## NaLiV2S4 (#164)
r2SCAN+D3(BJ) results
remark: doubtful
static dielectric constant: 17.0